* BaInPtZn [R3m]: DFT (PBEsol) volume 25.8 Å³/atom
* GeN$_2$OSi [Cc]: DFT (PBEsol) volume 13.0 Å³/atom
* Bi$_6$PSbSi$_4$Zn$_4$ [P1]: PET-OMat-S+D3(BJ) (machine-learned potential) volume 28.3 Å³/atom
* Zr2Pd3NiAl2 [P3m1]: DFT (r2SCAN) volume 16.5 Å³/atom